DFT results

We ran r²SCAN on Cd₆SSe₂Te₃ (C2/m) and found that its mean atomic volume is 25.6 A^3/atom. We ran LDA on RbBrF (I4/mmm) and found that its calculated minimum vertical band gap is 2.215 eV. We ran PET-OMat-S (machine-learned potential) on Sc₂Ti₂ReAl₃ (I-4m2) (remark: without LO-TO splitting) and found that its maximum zone-center phonon frequency (no LO-TO splitting) is 350 cm-1. We ran MACE-MPA-0 (machine-learned potential) on SbGaO₃ (Cm) and found that its mean atomic volume is 14.0 A^3/atom. When C12H14Cl4N4O2Pt (P-1) (at 6 GPa) is calculated with GLLB-SC, the electron effective mass is 2.43 mₑ. We ran PET-OMat-S (machine-learned potential) on ScInC₃N₆ (Cm) and found that its formation enthalpy is -0.33 eV atom⁻¹. When VSi (P2₁3) is calculated with MS2, the DOS within ~0.2 eV of EF is 0.452 states/eV per atom. We ran mBEEF on Mg6SSeTe4 (P3m1) (+1.12% shear strain between [0001] and [11-20]) and found that its electron effective mass is 0.32 mₑ. When Sc₂CI₂ (P-3m1) (under biaxial strain of -1.5% in the (0001) plane, other dimensions fixed) is calculated with r2SCAN+D3(BJ) (remark: doubtful: the gap is so narrow that the bands may be crossed or inverted), the calculated band gap is 0.12 eV. We ran r²SCAN on CaSnC₂O₆ (R-3) ((0001) plane strained biaxially by -1.5%) and found that its electron effective mass is 1.11 mₑ. We ran SOGGA11-X on chalcopyrite CuBSe₂ and found that its strong-absorption onset (α = 10 μm⁻¹) is 5.243 eV, its reflectivity at 589 nm is 19.55 %, its real part of the complex refractive index at 589 nm is 2.586, its extinction coefficient k at 589 nm is 0.000, its real part of the complex refractive index at 193 nm is 3.388 and its extinction coefficient k at 193 nm is 1.566. When KSbF₄ (C2) is calculated with LDA (remark: doubtful: it includes the strain energy of another functional's geometry), the formation enthalpy is -2.71 eV atom⁻¹. When Au₄AgAl (C2/m) is calculated with GGA-PBEsol, the DOS within ~0.2 eV of EF is 0.309 states/eV per atom. We ran SCAN+rVV10 on Ag₂Sn₃Pb (Pn-3m) (remark: doubtful) and found that its DOS within ~0.4 eV of EF is 0.570 states/eV per atom. When C3IN (P21/m) is calculated with SCAN+rVV10 (remark: doubtful), the orientationally averaged effective hole mass (harmonic average) is 1.860 mₑ. We ran RPA@PBEsol on Co₂Cu₄AgAl (Pmm2) (remark: doubtful: it includes the strain energy of another functional's geometry) and found that its formation enthalpy is 0.07 eV atom⁻¹. When Ca₂Fe₂Cu (Immm) is calculated with r²SCAN (remark: not the ground state), the DOS within ~0.2 eV of EF is 0.553 states/eV per atom, the spin polarisation in the vicinity of the Fermi level is -20.44 %, the G_Hill is 29.22 GPa, the E_Hill is 71.89 GPa, the largest atomic spin magnetic moment is 2.775 μB and the ν_VRH is 0.230. We ran r²SCAN on Cd3Zn3SeTe5 (P3m1) and found that its mean atomic volume is 30.8 A^3/atom. We ran HSE06 on Na₂TlInBr₄ (P-1) and found that its calculated band gap is 1.75 eV. We ran BEEF-vdW on In₇PAs₄Sb₂ (R3m) and found that its formation enthalpy is -0.16 eV atom⁻¹. When Nb₆CoPt (Pm-3) is calculated with r²SCAN, the formation enthalpy is -0.26 eV atom⁻¹. When TaWAs₂ (Imm2) is calculated with r2SCAN+SOC, the DOS within ~0.2 eV of EF is 0.420 states/eV per atom. We ran HSE06+D3(BJ) on ordered SnS₁.₅Te₀.₅ (P3m1) (uniaxially strained by +3% along [1-100]) and found that its calculated band gap is 0.00 eV. We ran HSE06 on MnFeNi₄Ga₂ (P4/mmm) (uniaxially strained by +2% along [001]) (remark: doubtful: it relaxed to a cell whose proportions differ from the given one's by over 8%) and found that its total magnetic moment per atom is 1.20 μB per atom.